HfSSe (Se-Hf-S from the bottom) on HfSe2 bilayer as its top layer slides from the AbC AbC into the AbC BcA stacking, site letters run upward, cations lowercase and anions uppercase, layers constrained to equal in-plane lattice constants / DFT (LDA) (remark: not checked against measurements; rough, as the gap is nearly or fully closed) / change in electrostatic potential difference across the slab (vacuum above minus vacuum below): -3.9 mV / half the magnitude of the change in 2D out-of-plane polarization on switching: 0.017 pC/m / interlayer sliding barrier out of the AbC AbC stacking: 46.46 meV per unit cell / ΔEb/A for sliding out of AbC AbC stacking: 4.037 meV/Å² / sliding barrier out of AbC BcA stacking: 1.27 meV per unit cell / peak interlayer shear stress (AbC AbC start): 706 MPa